Calculated properties

Within PBEsol, the (001) facet of rock-salt stannous selenide (8.9 Å slab) is found to have a calculated E_gap of 0.2 eV. In the lab, bulk SnSe (orthorhombic, Pnma) shows a band gap of 0.9 eV.
Sn substituting for Ga (site 2 of 3) in Ga3Al5As8 in P3m1 (1 in 9) was studied in MACE-MPA-0 (machine-learned potential), where its substitution energy E_sub equals 0.8 eV.
A 2D form of copper monoiodide in P3m1 (3L) was studied in PBE+D3(BJ), where its electron effective mass m* equals 0.28 m₀.
Si_{Ga} in AlGaSb2 in R3m (substitution level 1/7) was studied in PET-OMat-S (machine-learned potential), where its substitution energy E_sub equals 1.0 eV.
Within r2SCAN, Vac_{N}^0 (next to 3 Mo and 3 Ta) in Mo2N4TaW in P-6m2 (32-atom supercell, elemental reference states) is found to have an E_form of 3.3 eV.
Within PBEsol, Vac_{P}^0 in AsCaFe2P in I4mm (25-atom host supercell) is found to have a density of states within about 0.4 eV of the Fermi energy of 0.685 states/eV per atom, a spin polarisation near the Fermi level of -14.50 %, a cell spin magnetic moment of 4.758 μ_B and a max. atomic spin moment ms of 1.616 μ_B.
The (11-20) facet of MoN2V in P-6m2 (6.9 Å slab) was studied in optB88-vdW, where its vacuum work function equals 4.3 eV.
Within PBEsol, a (100) film of BaHCl (about 9 Å thick, with Pb for the outermost Ba) is found to have an electron affinity χ of 2.9 eV.